Calculated properties

We ran HSE on Cl on O's site next to a vacancy of O in monoclinic ZrO2 [P21/c] (charge +2, spin 1/2, on the O site with 3 Zr at a mean 2.09 Å and the O site with 3 Zr at a mean 2.09 Å, about C1 symmetry, nucleus: Zr with 5 O at 2.02 to 2.14 Å and 1 Cl at 2.43 Å, 3.61 Å from the atom with the most spin) (remark: hardly checked against measurements for such a metal; the orbital term is left out, and may be large; the isotropic part lacks core polarization) and found that its axial ⁹¹Zr hyperfine coupling b (A∥ = a + 2b) is -6.59 MHz.
When an O atom (neighbours Ga at 1.87 Å (which has 4 O), Zn at 1.95 Å (4 O), Zn at 2.24 Å (5 O), In at 2.26 Å (6 O); 2.58 Å from the defect) at an O vacancy (charge +2; the missing O was bonded to 1 In, 1 Ga and 2 Zn; nearest metals Zn at 2.2 Å, Zn at 2.4 Å, Ga at 2.5 Å, In at 2.6 Å and Ga at 3.5 Å) in am-InGaZnO₄ is calculated with r2SCAN with half a core hole (remark: such values missed their lab check; a learned potential made the glass), the shift of the onset of the O K-edge absorption (relative to the same atom without the defect) is -0.30 eV and the shift of the centroid of the O K-edge absorption (relative to the same atom without the defect) is -0.18 eV.
When the surface reaction Si₃H₈* → SiH₃SiHSiH₃* + H* on CoSi (100), Co/Si-terminated, carrying 1.9 Cp per nm² beforehand (surface cell area 1.56 nm²) is calculated with rev-vdW-DF2 (remark: this method missed its lab check on clean surfaces' barriers), the reverse activation barrier from the separately adsorbed products is 0.80 eV and the energy of the transition state relative to the gas-phase reactant is -2.80 eV.
When the etch step (*C)3Si• + NF3(g) → (*C)3SiF + NF2(g) (the dangling bond taking F from NF3) on 4H-SiC(0001), with one H on each top Si atom (0.98 nm² cell) is calculated with r2SCAN+rVV10 (remark: this method missed its lab check on barriers; on the hexagonally stacked one of this polytype's two terraces; semilocal DFT tends to lower or remove radicals' barriers), the activation barrier (from the adsorbed state) is 0.09 eV, the transition-state energy (relative to the separated reactants) is -0.06 eV, the reverse barrier (from an intermediate) is 4.15 eV and the overall barrier (largest rise from any state to a later one, desorption included) is 0.14 eV.
We ran r²SCAN on O interstitial near the interface of SiO₂ on both c-plane faces of 4H-SiC (model no. 3) (depth 1.0 Å in the amorphous SiO₂ from interface 1 with the Si-face (0001) 4H-SiC, bonds to 2 Si when charged 0, to 2 Si when charged -2) (remark: one site in one model; shallow levels aren't counted; the defect moves or rebonds away from this site) and found that its stable charge across the gap of 4H-SiC is 0.00 e.
We ran r²SCAN on interstitial silver (Agᵢ) in Ta₄N₃ [#139] (ordered-vacancy NaCl-type structure) (remark: not checked against measurements; the ideal crystal is unstable in this method) and found that its solution energy (against bulk Ag) is 7.01 eV.
When the reaction cyclo[CCH(O)CH2CH2CCHCHCH]* → CHCHCCH(O)CH2CH2CCH* on Rh(100) is calculated with r2SCAN+rVV10//rev-vdW-DF2 (remark: the same calculation in rev-vdW-DF2 missed its lab check), the activation barrier from the adsorbed reactant is 0.81 eV.
When F on O's site next to a vacancy of Zr in ZrSiO4 [I41/amd] (charge -1, atom: F with 1 Si at 1.62 Å and 1 Zr at 2.45 Å, part of the defect) is calculated with PBEsol ΔSCF on r2SCAN geometries (remark: such values missed their lab check, which had only other elements), the core-level F 1s binding-energy shift (relative to F on O's site at charge +1) is -1.59 eV.